Computed values

Task: estimate the PET-OMAD-S (machine-learned potential) result for beta-SiC.
Answer: energy relative to the P3m1 structure -2.61 meV/atom